{"compound": "VFeO4", "space_group": "C2/m", "method": "a learned potential, harmonic, on a structure that the potential relaxed and DFT didn't", "lowest optical phonon at Γ (negative if imaginary) by a learned potential [cm⁻¹]": 76, "highest phonon at Γ without the LO shift by a learned potential [cm⁻¹]": 931, "lowest phonon among the waves that double the cell (negative if imaginary) by a learned potential [cm⁻¹]": 58, "most imaginary phonon (negative, or 0 if there is none) by a learned potential [cm⁻¹]": 0, "top of the phonon spectrum by a learned potential [cm⁻¹]": 1007, "mean phonon frequency by a learned potential [cm⁻¹]": 393}
{"compound": "WFeN2", "space_group": "P63/mmc", "method": "DFT (r2SCAN)", "formation energy [eV/atom]": -0.40}
{"compound": "AlCu3GeS5", "space_group": "P1", "method": "DFT (r2SCAN)", "formation energy [eV/atom]": -0.62}
{"compound": "InMoTi2Sc2 (111)", "space_group": "P4/mmm", "method": "DFT (PBEsol)", "surface energy [J/m2]": 1.69}